crystal  symmetry  case  theory  result
trigonal Sr9O6N2  P-31m  -  HSE06  volume 19.1 Å³/atom
trigonal Pb2Al6SnSi6O24  P3  -  r2SCAN  ρ 3.52 g/cm3; energy relative to competing phases 60 meV/atom; cohesive energy Ec 6.08 eV per atom
orthorhombic Cs2AuF  Pnma  -  DD-RSH-CAM with spin-orbit coupling  computed DD-RSH-CAM direct–fundamental gap difference Eg,dir − Eg 0.10 eV
TiAs2O7  P21/c  -  r2SCAN  ρ 3.68 g/cm3; energy relative to competing phases -47 meV/atom; cohesive energy Ec 4.92 eV per atom
rhombohedral Bi7Se11  R-3m  -  optB88-vdW  ρ 7.26 g/cm3; energy relative to competing phases 39 meV/atom; DOS at the Fermi level 0.29 per eV per atom
trigonal W4Mo3As14Te14  P3  -  optB86b-vdW  formation energy from the elements -0.05 eV per atom
monoclinic ZnScAlO4  P2/m  -  r2SCAN  formation energy from the elements -3.00 eV per atom
monoclinic Bi2O3(SeO4)  P21/c  -  r2SCAN+rVV10  shear modulus of elasticity 26 GPa; Young's modulus 66 GPa
La3TaS7  P63  -  DD-r2SCANH with spin-orbit coupling  computed E_gap 2.71 eV
GdGeBO5  P21/c  -  HSE06  computed direct gap Eg^dir 6.34 eV
tetragonal LiGeTaWO8  P-421m  -  r2SCAN  bulk modulus K 133 GPa
tetragonal SrRhGe3  P4/nmm  (001) surface  r2SCAN  surface energy σ 0.59 J m-2
tetragonal AgInSiS4  I-4  Al_{Si} defect  r2SCAN, against HSE06's band edges  acceptor ionisation energy (EA − EV) 0.66 eV; trap depth of the deepest defect level, relative to the nearest band edge 0.66 eV; photon energy ħω_max at the maximum of the defect emission band 2.11 eV; classical barrier for nonradiative carrier capture 7.98 eV
tetragonal Ca2BiBr  I41/amd  -  r2SCAN+rVV10  formation energy from the elements -1.53 eV per atom
monoclinic niobium oxide dichloride  C2  -  HSE06  computed E_gap 1.87 eV
LiSr3Ca2YMg11N12  Cm  -  r2SCAN  formation energy from the elements -0.94 eV per atom
Fe2Ga  I4/mmm  -  r2SCAN  ρ 8.09 g/cm3; energy relative to competing phases 21 meV/atom; cohesive energy Ec 4.16 eV per atom; DOS at the Fermi level 0.30 per eV per atom
hexagonal La3SbS6  P63  start: r²SCAN  GW (G0W0 from r2SCAN)  computed E_gap 2.91 eV
triclinic Na4W5S20  P1  -  r2SCAN+rVV10  formation energy from the elements -0.72 eV per atom
monoclinic CaY6Mn5O18  P21  -  r2SCAN+U  ρ 5.40 g/cm3; energy relative to competing phases 41 meV/atom
orthorhombic SrCaLaCu2ZnSi3  Ama2  -  r2SCAN  formation energy from the elements -0.53 eV per atom
orthorhombic Rb6Cu3MnTa2Se4S8  Fddd  -  r2SCAN  ρ 4.06 g/cm3; energy relative to competing phases 19 meV/atom; cohesive energy Ec 4.02 eV per atom
Ca2CdS3  P-3m1  -  r2SCAN+rVV10  volume 21.8 Å³/atom
trigonal Li23Zr12N23  P31m  -  r2SCAN  formation energy from the elements -1.28 eV per atom
tetragonal KIr8Ga6Bi2  P4/mmm  -  a learned potential, on slabs that it relaxed and DFT didn't  area-weighted surface energy of the Wulff shape (MLIP-relaxed slabs, no DFT relaxation) 0.68 J m-2; area fraction of the dominant facet family in the Wulff shape (MLIP-relaxed slabs, no DFT relaxation) 70 %; equilibrium crystal shape (ECS) flatness (slabs relaxed by ML potential, not DFT) 4.81; Wulff shape elongation (MLIP-relaxed slabs, no DFT relaxation) 1; Wulff particle sphericity Ψ (surface slabs relaxed by a machine-learning force field, not DFT) 0.63
α-PdSn2  -  -  r2SCAN  shear modulus of elasticity 33 GPa; Young's modulus 89 GPa
rhombohedral Ca2Y2HfCO2N2  R3m  -  r2SCAN  specific surface energy of the easiest face in its most favourable termination 1.82 J m-2; Φ (lowest-energy face, lowest-energy termination) 2.83 eV
GeOs4Te7  R3  -  r2SCAN  formation energy from the elements 0.01 eV per atom
monoclinic La23RuO24(O2)12  Pm  -  PBE0  ρ 6.09 g/cm3; energy relative to competing phases 48 meV/atom
Cu3S2  R-3m  (0001) surface  PBEsol  surface energy σ 0.24 J m-2
rhombohedral Pb2GaTaO6  R3  -  r2SCAN  volume 12.6 Å³/atom
Pb2CdS3  P-3m1  -  r2SCAN+rVV10  shear modulus of elasticity 27 GPa; Young's modulus 73 GPa